compound	space group	system	functional	remark	result
LaFe2Ge2(100) surface	I4/mmm	8.2 Å thick film	DFT-PBEsol	doubtful	mean nearest-neighbour distance 2.420 Å; film thickness t from the outermost nuclear positions 6.768 Å; minimum atomic pair distance r_min 2.289 Å
CoNi2Al3(100) surface	Cmmm	8.1 Å thick film	DFT-PBEsol	-	mean nearest-neighbour distance 2.417 Å; film thickness t from the outermost nuclear positions 6.328 Å; minimum atomic pair distance r_min 2.362 Å
MoCoSi	F-43m	(110) surface, 5.8 Å film	DFT-PBEsol	-	mean nearest-neighbour distance 2.312 Å; film thickness t from the outermost nuclear positions 4.028 Å; minimum atomic pair distance r_min 2.242 Å
GaAlNAs(11-20) surface	P3m1	5.3 Å thick film	DFT-PBEsol	-	mean nearest-neighbour distance 2.003 Å; film thickness t from the outermost nuclear positions 4.538 Å; minimum atomic pair distance r_min 1.810 Å
TiNbGe2Si2(110) surface	F222	4.2 Å thick film	DFT-PBEsol	-	mean nearest-neighbour distance 2.550 Å; film thickness t from the outermost nuclear positions 2.993 Å; minimum atomic pair distance r_min 2.513 Å
Ag3CuSn2(010) surface	Immm	8.4 Å thick film	DFT-PBEsol	-	mean nearest-neighbour distance 2.728 Å; film thickness t from the outermost nuclear positions 6.716 Å; minimum atomic pair distance r_min 2.623 Å
MoReS4	Cm	2D sheet, 2 ML	PBE+D3(BJ)	-	mean nearest-neighbour distance 2.387 Å; geometric thickness (center to center of the outermost atoms) 9.319 Å; average interlayer spacing 6.028 Å
BN	P-6m2	2D sheet, 2 ML	rVV10	-	mean nearest-neighbour distance 1.455 Å; geometric thickness (center to center of the outermost atoms) 3.346 Å; average interlayer spacing 3.345 Å
In4TeSeS2	Pm	2D sheet, 2 ML	r2SCAN+D3(BJ)	-	mean nearest-neighbour distance 2.613 Å; geometric thickness (center to center of the outermost atoms) 13.93 Å; average interlayer spacing 8.496 Å
Zr2Ga	I4/mcm	(101) surface, 8.4 Å film	DFT-PBEsol	-	mean nearest-neighbour distance 2.768 Å; film thickness t from the outermost nuclear positions 6.693 Å; minimum atomic pair distance r_min 2.660 Å
CrB2	-	(11-20) film, about 7 Å thick, with W for the outermost Cr	DFT-PBEsol	-	mean nearest-neighbour distance 1.863 Å; geometric thickness (center to center of the outermost atoms) 6.184 Å; nearest-neighbour distance from a substitution site to the rest of the slab 2.209 Å
ZrPbPBr	Pmn21	2D sheet, number of layers: 1	PBE+D3(BJ)	-	mean nearest-neighbour distance 2.660 Å; geometric thickness (center to center of the outermost atoms) 7.510 Å; unit cell dimension a 3.576 Å; b-axis length 6.051 Å
Sr2TiSnO6	P4/mbm	(100) surface, 5.7 Å film	DFT-r2SCAN	-	mean nearest-neighbour distance 2.018 Å; film thickness t from the outermost nuclear positions 4.998 Å; minimum atomic pair distance r_min 1.775 Å
C49 ZrSi2(001) surface	-	5.5 Å thick film	DFT-PBEsol	-	mean nearest-neighbour distance 2.526 Å; film thickness t from the outermost nuclear positions 3.806 Å; minimum atomic pair distance r_min 2.370 Å
chalcopyrite CuGaSe2(110) surface	-	5.9 Å thick film	DFT-PBEsol	-	mean nearest-neighbour distance 2.360 Å; film thickness t from the outermost nuclear positions 4.543 Å; minimum atomic pair distance r_min 2.328 Å
IrPd2NiGe2(001) surface	P-4m2	12.7 Å thick film	DFT-PBEsol	-	mean nearest-neighbour distance 2.468 Å; film thickness t from the outermost nuclear positions 10.57 Å; minimum atomic pair distance r_min 2.416 Å